Calculated properties

At the optB88-vdW level, NiAl2(010) surface (space group No. 11) (4.2 Å film) (remark: doubtful: it includes the strain energy of another functional's geometry) shows a surface formation energy of 1.50 J/m².
At the PET-OMat-S (machine-learned potential) level, the (11-20) surface of Ga2AlAs3 (space group P3m1) (10.0 Å film) shows a surface formation energy of 0.60 J/m².
According to DFT (PBE), B1 ZnO(110) surface (10.7 Å film) has a surface formation energy of 1.38 J/m².
At the PET-OMat-S (machine-learned potential) level, NbMoAs2(100) surface (space group No. 44) (5.0 Å film) shows a surface formation energy of 1.39 J/m².
According to PW91, rock-salt TiN(001) surface (space group No. 225) (10.6 Å film) (remark: doubtful: it includes the strain energy of another functional's geometry) has a surface formation energy of 1.25 J/m².
According to MACE-MPA-0 (machine-learned potential), Sn4GeS3Te2(010) surface (space group No. 160) (8.3 Å film) has a surface formation energy of 0.13 J/m².
According to DFT (PBE), Ge2BiSbTe5(010) surface (space group No. 8) (6.1 Å film) (remark: doubtful: it includes the strain energy of another functional's geometry) has a surface formation energy of 0.08 J/m².
According to r2SCAN meta-GGA, wurtzite MgTe(10-10) surface (space group No. 186) (15.8 Å film) (remark: doubtful: it includes the strain energy of another functional's geometry) has a surface formation energy of 0.36 J/m².